Calculated properties

formula  space group  case  functional  result
LaTh2ON3  Pnma  -  r2SCAN+rVV10  compression modulus 133 GPa
SiB2O5  No. 19  interstitial Cu atom  r2SCAN, against HSE06's band edges  EC − ED 2.10 eV; acceptor level above the VBM 6.75 eV; deepest defect energy level (above the VBM or below the CBM, whichever is closer) 2.10 eV
sodium hydrosulfide (NaSH)  No. 129  -  r2SCAN+rVV10  E_exfol 12.4 meV Å⁻²
CuScW2O8  C2/c  -  r2SCAN  ρ 7.35 g cm⁻³; energy relative to the most stable decomposition products 1 meV atom⁻¹; energy of cohesion 6.31 eV per atom
BiAg2F5  No. 62  -  HSE06  average volume per atom 16.3 Å3/atom
WSb2O8  No. 63  -  r2SCAN+rVV10  net spin moment 0.00 μB/atom
HfInCuS4  No. 91  -  r2SCAN+rVV10  formation energy -1.12 eV per atom
Cu2Si2O5  No. 5  -  r2SCAN+U+rVV10  compression modulus 19 GPa